According to M06-SX, Mg4Cd3Hg3S2Se8 [Pm] (remark: doubtful: it includes the strain energy of another functional's geometry) has a Mg2Cd3SSe4–Mg2Hg3SSe4 mixing energy (R3m endmembers as reference) of 0.333 meV per atom.